Formula & Space group & Theory & Remark & Largest site-resolved magnetic moment [μ_B] & J_s [T] & Magnitude of the spin polarization at the Fermi level [%] & FM stabilisation energy against the most favourable competing order [meV per magnetic atom] \\
\hline
A15 Nb3Ge & - & r2SCAN & the magnetic order is undecided & 0.09 & 0.09 & 9 & 1 \\
Y2CoRuGa & No. 44 & r2SCAN & - & 1.48 & 0.18 & 5 & 15 \\